Calculated properties

crystal  case  method  remark  result
a-HfO2 with 6.7 OH nm⁻²  recoil ejection of Hf from the surface, kick along the outward normal to the Hf atom, which has 7 Hf-O bonds to the surface and lies 4.27 Å below the highest atom, 1.19 nm² cell at 0 K, one trajectory after a recoil of 27.55 eV, the departing fragment being the kicked atoms with any ligands that hung on them, less any that have broken away  r2SCAN molecular dynamics  a learned potential made the glass  retarding force on the leaving fragment at 79.3 fs 9.28 eV/Å; retarding force on the leaving fragment at 97.3 fs 6.94 eV/Å; retarding force on the leaving fragment at 119.8 fs 1.14 eV/Å; retarding force on the leaving fragment at 145.3 fs 0.20 eV/Å; retarding force on the leaving fragment at 172.3 fs -1.83 eV/Å; retarding force on the leaving fragment at 196.3 fs 0.38 eV/Å
(111)-oriented Si slab with one Si-H bond per top atom, to which 3.5 HF per nm² is then added  recoil ejection of F from the surface, kick along the outward normal to the F atom, which has 1 F-Si bond to the surface and lies 0.28 Å below the highest atom, 1.15 nm² cell at 0 K, one trajectory after a recoil of 4.66 eV, the departing fragment being the kicked atoms with any ligands that hung on them, less any that have broken away  r2SCAN molecular dynamics  may be off, as the trajectory didn't conserve energy well  retarding force on the leaving fragment at 435.51 fs -0.91 eV/Å